First-principles data

At the r²SCAN level, AuInSn3 [No. 9] (uniaxial strain ∥ [001]: -1.5%, transverse dimensions constant) shows a density of electronic states g(E) within roughly 0.2 eV on either side of the Fermi level of 0.370 states/eV per atom, an elastic strain energy of 1.632 meV atom⁻¹ and a uniaxial tensile stress (negative in compression) of -1.358 GPa. According to GGA-PBEsol, Pb3Si3N8 [R3] (remark: doubtful: the gap is so narrow that the bands may be inverted) has an average electron effective mass of 0.13 m0.